Calculated properties

Crystal & Space group & Case & Method & Remark & Result \\
\hline
(110)-oriented EuTl₃ surface & No. 221 & terminated by half a plane of Tl over EuTl & r²SCAN & - & μ_loc (topmost Eu atoms) 6.98 μ_B \\
Ba2CaWO6 & I4/m & V on W's site & DD-RSH-CAM & further charges may be stable & (-/+) level relative to the valence band maximum 2.50 eV; (-/+) level's depth below the conduction band minimum 3.08 eV; (2-/-) level relative to the valence band maximum 3.24 eV; (2-/-) level's depth below the conduction band minimum 2.34 eV \\